DFT results

Crystal & Case & Method & Voronoi atomic spin population ρ [electrons] \\
\hline
silicon (Si) & Au_Si-C_Si pair, charge 0, spin 1/2, about Cs symmetry, nucleus: Si with 3 Si at 2.34 to 2.40 Å and 1 Au at 2.47 Å, 3.75 Å from the atom with the most spin, mean of 2 alike & PBEsol on HSE06 geometries & 0.054 \\